Simulation summary

Cu2HfIn [No. 225], neutral missing hafnium atom, in the hafnium-rich limit by r2SCAN -> formation energy of the unrelaxed defect 1.36 eV, ΔM_net 0.0 Bohr magnetons
TiW7 [No. 229], neutral missing titanium atom, in the titanium-rich limit by r2SCAN -> formation energy of the unrelaxed defect 4.94 eV, ΔM_net 0.0 Bohr magnetons
Zn2Si2As3P [No. 5], neutral missing phosphorus atom, in the phosphorus-rich limit by r2SCAN -> formation energy of the unrelaxed defect 3.84 eV
PdAsS [P213], neutral As vacancy, As-rich by r2SCAN -> formation energy of the unrelaxed defect 1.88 eV, ΔM_net 0.0 Bohr magnetons
CsPO2F2 [No. 62], neutral missing oxygen atom, in the oxygen-rich limit by r2SCAN -> formation energy of the unrelaxed defect 4.25 eV, ΔM_net 0.0 Bohr magnetons
alpha-Zn2SiO4, neutral missing oxygen atom, Wyckoff position 18f (0.0, 0.32, 0.75), in the O-rich limit by r2SCAN -> formation energy of the unrelaxed defect 5.79 eV, ΔM_net 0.0 Bohr magnetons
Ti2Pd3 [No. 63], neutral missing palladium atom, Wyckoff position 8g (0.19, 0.72, 0.25), Pd-rich limit by r2SCAN -> formation energy of the unrelaxed defect 2.21 eV, ΔM_net 0.0 Bohr magnetons
Ag2InBSe4 [No. 82], neutral missing boron atom, in the boron-rich limit by r2SCAN -> formation energy of the unrelaxed defect 2.51 eV